Calculated properties

3R-TaSe2, substitutional Bi impurity at the Ta site (Bi_Ta), 25% Bi-doped
functional: optB88-vdW
D(E) averaged from about 0.4 eV below to about 0.4 eV above EF: 0.399 states/eV per atom

IrNiGe2 (110) (Pmc21), 9.1 Å thin film
functional: DFT-HSE06
vacuum work function: 4.54 eV